Computed values

Formula & Symmetry & Case & Theory & Remark & Substitution energy E_sub [eV] \\
\hline
Ni₃PtCo₃Fe & P-4m2 & Cu_{Co} (next to 4 Co, 4 Ni and 4 Pt), 1 in 12 & LDA & doubtful: it includes the strain energy of another functional's geometry & 0.1 \\
ordered Sn₀.₅Ge₀.₅O₂ & P2/c & N_{O} (next to 1 Ge and 2 Sn), 1 in 16 & LDA & doubtful: it includes the strain energy of another functional's geometry & 4.3 \\
GeTiO₄ & P-42₁m & Nb_{Ti}, 1 in 4 & PBE & - & 1.4 \\
ordered Ta₀.₅Nb₀.₅N & P-6m2 & vanadium at the tantalum position, 1 in 9 & r2SCAN & - & 0.1 \\
Th4AsP3 & Im-3m & Ge substituting for As, 1 in 4 & PET-MAD-S 1.6 (machine-learned potential) & - & 1.1 \\
CdCsF₃ & R-3m & Ca_{Cs}, under +3% of biaxial strain in the (111) plane (on the ordered crystal's own axes), 1 in 8 & revPBE & doubtful: it includes the strain energy of another functional's geometry & -0.2 \\
RuGe & Pm-3m & Au_{Ru}, 1 in 16 & PET-OMat-S (machine-learned potential) & - & 2.0 \\
W2Mo2S3Se5 & P3m1 & Cr substituting for Mo (site 1 of 2), 1 in 6 & MACE-MPA-0+D3(BJ) (machine-learned potential) & - & 1.2 \\
Ti3IrSi4 & Pm & Zn substituting for Si (site 1 of 4), 1 in 16 & PET-OMat-S (machine-learned potential) & - & 0.7 \\
ordered WSe₁.₅Te₀.₅ & Cm & vanadium at the tungsten position (site 1 of 3), 1 in 8 & PBE & doubtful: it includes the strain energy of another functional's geometry & -0.4 \\
AlSc₂N₃ & Immm & Sn_{Sc}, 1 in 10 & r2SCAN & doubtful: it includes the strain energy of another functional's geometry & 5.6 \\
ZrNi2 & Fd-3m & Co substituting for Ni, 1 in 16 & PET-OMat-S (machine-learned potential) & - & 0.1 \\
ordered Sc₀.₅Al₀.₅N & Cm & Ge_{Al} (site 1 of 2), 1 in 9 & PET-OMat-S (machine-learned potential) & - & 2.6 \\
Y₂MgC₂ & P-6m2 & In_{Mg}, 1 in 7 & PBEsol & - & -0.2 \\
CsCl-type AlNi & - & In_{Al}, 1 in 16 & PBE & - & 1.6 \\
ordered In₀.₅Ga₀.₅P₀.₇₅As₀.₂₅ & R3m & Pb_{In} (next to 4 P), 1 in 8 & PBE & doubtful: it includes the strain energy of another functional's geometry & 1.4 \\